First-principles data

Within PBE, monoclinic Hf2TiVO8 in P2/m, monoclinic (sheared by +4.5% between the [001] and [010] axes) is found to have a mean distance to the nearest neighbour of 1.976 Å, a shortest distance from O to its first shell of neighbours of 1.908 Å and a longest distance from O to its first shell of neighbours of 2.118 Å.